As (P-3m1) was studied in r2SCAN+rVV10, where its average net Bader charge per As atom equals 0.00 e.
Within DFT-r2SCAN, cubic stannous tungstate is found to have an average net Bader charge per Sn atom of 1.57 e, an average net Bader charge per W atom of 2.95 e and an average net Bader charge per O atom of -1.13 e.
Within DFT-r2SCAN, rhombohedral Al<sub>6</sub>Ga<sub>12</sub>Zn (R-3) is found to have an average net Bader charge per Zn atom of -0.27 e, an average net Bader charge per Ga atom of -0.31 e and an average net Bader charge per Al atom of 0.67 e.
tetragonal Rh<sub>6</sub>TaW (P4/mmm) was studied in DFT-r2SCAN, where its average net Bader charge per Ta atom equals 1.59 e, its average net Bader charge per W atom equals 1.12 e and its average net Bader charge per Rh atom equals -0.45 e.
Ruddlesden–Popper Al<sub>2</sub>Dy<sub>2</sub>O<sub>7</sub>Sr was studied in DFT-r2SCAN, where its average net Bader charge per Sr atom equals 1.60 e, its average net Bader charge per Dy atom equals 2.17 e, its average net Bader charge per Al atom equals 2.59 e and its average net Bader charge per O atom equals -1.59 e.
rhombohedral palladium silicide (R-3m) was studied in DFT-r2SCAN, where its average net Bader charge per Pd atom equals -0.41 e and its average net Bader charge per Si atom equals 0.83 e.
La2RuZn2 (C2/m) was studied in DFT-r2SCAN, where its average net Bader charge per La atom equals 1.19 e, its average net Bader charge per Ru atom equals -1.24 e and its average net Bader charge per Zn atom equals -0.57 e.
triclinic C<sub>20</sub>H<sub>20</sub>CoN<sub>6</sub>O<sub>10</sub> (P-1) was studied in r2SCAN+rVV10, where its average net Bader charge per Co atom equals 1.42 e, its average net Bader charge per C atom equals 0.38 e, its average net Bader charge per O atom equals -0.96 e, its average net Bader charge per N atom equals -0.77 e and its average net Bader charge per H atom equals 0.26 e.
Within DFT-r2SCAN, Pd6AuSb (P4/mmm) is found to have an average net Bader charge per Pd atom of -0.09 e, an average net Bader charge per Au atom of -0.19 e and an average net Bader charge per Sb atom of 0.72 e.
Within DFT-r2SCAN, α-molybdenum disilicide (I4/mmm) is found to have an average net Bader charge per Mo atom of 0.16 e and an average net Bader charge per Si atom of -0.08 e.
Within DFT-r2SCAN, CaIrPdGe2 (I-4m2) is found to have an average net Bader charge per Ca atom of 1.44 e, an average net Bader charge per Ir atom of -0.94 e, an average net Bader charge per Pd atom of -0.50 e and an average net Bader charge per Ge atom of 0.00 e.
monoclinic Mo<sub>8</sub>V<sub>3</sub> (C2/m) was studied in DFT-r2SCAN, where its average net Bader charge per V atom equals 0.71 e and its average net Bader charge per Mo atom equals -0.27 e.